First-principles data

1. ZrN(100), initially unterminated, after 4.8 N/nm² were exchanged for 3 F each, removal of one surface atom as NF3(g), 0.84 nm² cell: rev-vdW-DF2//r2SCAN+rVV10 (remark: not checked against measurements; a rebuilt layer, which a real surface needn't reach; an upper bound; r2SCAN+rVV10's magnetism here may be an artefact) lowest removal energy found among the sites, with any ligands supplied by the surface 16.92 eV